Simulation summary

At the r2SCAN+SOC level, the point defect Y_Rh in CsCl-type RhAl (substituted fraction x = 1/16) shows a DOS near EF (about ±0.4 eV) of 0.331 states/eV per atom.

At the LAK level, orthorhombic CaLa3Pt2 in Pmc21 shows a DOS near EF (about ±0.4 eV) of 0.906 states/eV per atom.

At the PBEsol level, orthorhombic LaCu2SnSb in Cmme shows a DOS near EF (about ±0.4 eV) of 0.225 states/eV per atom.

At the r2SCAN+D3(BJ) level, monoclinic Sc5S7 in C2/m shows a DOS near EF (about ±0.4 eV) of 0.234 states/eV per atom.

According to PBEsol, Ta substituting for Y in ThSi2-type YSi2 in I41/amd (25% Ta) has a DOS near EF (about ±0.4 eV) of 0.375 states/eV per atom.

At the PBEsol level, the point defect Zr_Ta in hexagonal Ta2IrGa3 in P63/mmc (substituted fraction x = 1/12) shows a DOS near EF (about ±0.4 eV) of 0.509 states/eV per atom.

According to PBEsol, the point defect Sc_La in rhombohedral LaFe in R-3m (substituted fraction x = 1/14) has a DOS near EF (about ±0.4 eV) of 1.207 states/eV per atom, a spin polarization P close to the Fermi level of -6.21 %, a net magnetic moment of the simulation cell (spin only) of 15.38 μB and a largest atomic spin magnetic moment of 1.185 μB.

According to r2SCAN, Pd substituting for Pt (8-fold site) in Pt2Te in C2/m (1 in 24) has a DOS near EF (about ±0.4 eV) of 0.428 states/eV per atom.

At the r2SCAN+D3(BJ) level, the neutral point defect V_In in tetragonal Au2Zn2In in P4/mbm (30-atom supercell) shows a DOS near EF (about ±0.4 eV) of 0.284 states/eV per atom.

At the HSE06 level, CaZnIn in P31m shows a DOS near EF (about ±0.4 eV) of 0.482 states/eV per atom.

At the HSE12+SOC level, the point defect Sb_P (next to 3 Al and 1 In) in trigonal InAl5N3P3 in P3m1 (substituted fraction x = 1/12) shows a DOS near EF (about ±0.4 eV) of 0.043 states/eV per atom.

According to PBEsol, the point defect Bi_Ge in cubic Fe13Ge3 in Pm-3m (substituted fraction x = 1/6) has a DOS near EF (about ±0.4 eV) of 0.936 states/eV per atom, a spin polarization P close to the Fermi level of -7.68 % and a largest atomic spin magnetic moment of 2.529 μB.

According to r2SCAN, P substituting for B in LaIr4B4 in P42/n (1 in 16) has a DOS near EF (about ±0.4 eV) of 0.306 states/eV per atom.

According to HSEsol, the point defect Pt_Ir (12-fold site) in tetragonal Y2HfIr3 in P4/mmm (substituted fraction x = 1/27) (remark: doubtful) has a DOS near EF (about ±0.4 eV) of 0.281 states/eV per atom.

At the HSE12 level, monoclinic In4HgTe3 in P2/c shows a DOS near EF (about ±0.4 eV) of 0.305 states/eV per atom.

According to r2SCAN, the neutral point defect Sn_Mn in tetragonal Mn2Pt9Sn in P4/mmm (24-atom supercell) has a DOS near EF (about ±0.4 eV) of 0.631 states/eV per atom, a spin polarization P close to the Fermi level of 15.91 %, a net magnetic moment of the simulation cell (spin only) of 14.96 μB and a largest atomic spin magnetic moment of 4.256 μB.

According to r2SCAN+D3(BJ)-ATM, a neutral H interstitial in Hf4C3Sb in P63/mmc (48-atom cell) (remark: doubtful) has a DOS near EF (about ±0.4 eV) of 0.310 states/eV per atom.

At the SOGGA11 level, monoclinic TaMoS3Se in Cm shows a DOS near EF (about ±0.4 eV) of 0.368 states/eV per atom.

According to HSE06, the neutral point defect Ba_Na (8-fold site) in cubic Na16Ba6N in Im-3m (46-atom supercell) has a DOS near EF (about ±0.4 eV) of 0.679 states/eV per atom.

According to PBEsol, the point defect Zn_Al in tetragonal FePdAl2 in P4/mmm (substituted fraction x = 1/16) (remark: doubtful: the average over energy may be far from the value at the Fermi level itself, and can even change the other way) has a DOS near EF (about ±0.4 eV) of 0.479 states/eV per atom.

According to TM, the neutral point defect Sc_Zr in tetragonal Sc2ZrZn in P4/mmm (32-atom supercell) has a DOS near EF (about ±0.4 eV) of 1.056 states/eV per atom.

At the PBEsol level, the point defect Ta_Nb (6-fold site) in rhombohedral Nb2V2C3 in R3m (substituted fraction x = 1/8) shows a DOS near EF (about ±0.4 eV) of 0.581 states/eV per atom.

According to r2SCAN, the point defect Rh_Pd in C11b Ti2Pd (substituted fraction x = 1/9) has a DOS near EF (about ±0.4 eV) of 0.682 states/eV per atom.

According to HSE06, tetragonal VPt12Pd3 in P4/mmm has a DOS near EF (about ±0.4 eV) of 0.952 states/eV per atom.